| formula | space group | case | method | result |
|---|---|---|---|---|
| Zr2BCl2 | P-3m1, trigonal | - | r2SCAN+rVV10 | spin polarization P of the electric current (P < 0 for minority spin) 0.0 %; √⟨v_F²⟩ 6.81 10⁵ m/s; smallest unscreened plasma frequency for any polarisation direction 0.48 eV; product of bulk resistivity and electron mean free path 23.2 10⁻¹⁶ Ω m²; resistivity–mean free path product along the most favorable axis 15.5 10⁻¹⁶ Ω m²; plasma frequency maximized over polarization directions 4.65 eV |
| KH4ClF4 | C2 | - | r2SCAN+rVV10 | mean atomic volume 12 Å³ per atom |
| indium tin fluoride InSnF3 | P4mm, tetragonal | gap: HSE06, wavelength: 589, thickness: 500 | r2SCAN with independent particles and HSE06's gap | polarization-dependent absorption edge shift 0.06 eV; optical absorption coefficient α at 589 nm 0.00 per μm; theoretical maximum solar cell efficiency for a film 500 nm thick 0.0 %; high-frequency dielectric constant ε∞ in the independent-particle approximation 3.51; Abbe number Vd 15.6 |
| silver gold oxide AgAuO2 | P21/c, monoclinic | - | hybrid DFT (HSE06) | net spin moment 0.0 μB per atom |
| Heusler DyPd2Bi | - | - | DFT (r2SCAN) | mean atomic volume 20 Å³ per atom |
| Ca(SCN)2 | P-421m, tetragonal | - | DFT (r2SCAN) | density 2.04 g/cm^3; formation energy with respect to competing phases 278 meV per atom; atomisation energy per atom 5.12 eV atom⁻¹ |
| ZrSF2 | C2/m, monoclinic | - | r2SCAN+rVV10 | density 4.00 g/cm^3; formation energy with respect to competing phases 121 meV per atom; atomisation energy per atom 5.82 eV atom⁻¹ |
| TeO2 | I41/a, tetragonal | - | DD-r2SCANH with spin-orbit coupling | offset of the lowest direct gap above the band gap computed with DD-r²SCANH 0.13 eV |